formula  space group  system  method  remark  result
monoclinic La₄O₁₀PbSn  P2/m, no. 10  uniaxially strained by +4.5% along [010]  PET-OMat-S (machine-learned potential)  -  mean atomic volume 14.4 A^3/atom
Mo₂S₆W  -  free-standing 2D crystal, ε_biax = +4.5% in plane  HISS  -  electron affinity 5.19 eV
Lu2ZnSi2  Immm  -  HSE06  -  Debye characteristic temperature from elastic data 345.8 K
LaCuCdAs2  P3m1  -  HSE06  -  E_form -0.84 eV atom⁻¹
tetragonal CrPt₅  P4/mmm, no. 123  (001)-plane biaxial strain: +0.5%  vdW-DF2  -  average DOS within approximately ±0.2 eV of the Fermi level 1.524 states/eV per atom; spin polarization near the Fermi level 9.65 %; highest spin moment of any atom 1.024 μ_B; strain energy 0.748 meV/atom; average in-plane stress (σxx + σyy)/2 (tensile > 0) 1.230 GPa
tetragonal Ba₂IrO₄  I4/mmm, no. 139  (001)-plane biaxial strain: -1%  r²SCAN  -  average DOS within approximately ±0.2 eV of the Fermi level 0.484 states/eV per atom; strain energy 3.075 meV/atom; average in-plane stress (σxx + σyy)/2 (tensile > 0) -3.359 GPa
SnMoSe4  Cm  -  SevenNet-0 (machine-learned potential)  doubtful: it includes the strain energy of another functional's geometry  E_form -0.39 eV atom⁻¹
cubic La₂ScSe₆Ti  Fm3̄m, no. 225  at 1 GPa  GGA-PBEsol  -  lattice constant a 9.880 Å; ρ 5.816 g/cm³; ⟨dNN⟩ 2.652 Å; average distance from the Ti site to its 6 nearest neighbors 2.432 Å
Mg3Zn3Se5Te  P3m1  -  PET-OMat-S+D3(BJ) (machine-learned potential)  -  second-order elastic constant C44 14.65 GPa; Voigt-Reuss-Hill Poisson ratio ν_VRH 0.343; aggregate compressional wave velocity VP 4.210 km/s; speed of sound (shear waves, polycrystal) 2.060 km/s; Debye characteristic temperature from elastic data 234.9 K
Ba5Bi2OTe  P4/mmm  -  MACE-MPA-0 (machine-learned potential)  -  E_form -1.50 eV atom⁻¹
tetragonal As₂LaNi  P4/nmm, no. 129  (001)-plane biaxial strain: +2%  r2SCAN+SOC  -  average DOS within approximately ±0.2 eV of the Fermi level 0.653 states/eV per atom
y-yttrium disilicate  -  (010)-plane biaxial strain: +1%  GGA-PBEsol  -  theoretical band-gap energy 5.13 eV